PBE run on hexagonal SrVTe3 (P63/mmc) finished: largest atomic moment = 1.59 μB, magnetisation = 0.09 T, size of the spin polarisation at Fermi level = 30 %, lead of parallel spins over the best other order = 41 meV per magnetic atom
HSE06 run on Sm4Fe3TiO12 (P-1) finished: formation energy = -2.93 eV per atom